Simulation summary

Formula; Symmetry; Case; Method; Remark; Isotropic ⁸⁹Y hyperfine coupling a [MHz]; Axial ⁸⁹Y hyperfine coupling b (A∥ = a + 2b) [MHz]
HfZrO4; Pc; Y on Zr's site next to interstitial H, polar orthorhombic phase, Hf and Zr in alternate (001) planes, charge +1, spin 1/2, about C1 symmetry, nucleus: Y with 8 O at 2.14 to 3.02 Å and 1 H at 2.74 Å, part of the defect, 2.4 Å from the atom with the most spin; DD-PBE0 on HSE06 geometries; "a lower, rearranged state exists; the isotropic part lacks core polarization"; 0.96; -0.56
bixbyite Y2O3; -; (H_i–V_Y) defect complex, charge -1, spin 1/2, on the Y site with 6 O at a mean 2.28 Å, about C1 symmetry, nucleus: Y with 6 O at 2.19 to 2.31 Å, 2.29 Å from the atom with the most spin; HSE06; "this charge is never the stable one; the isotropic part lacks core polarization"; 7.62; 0.18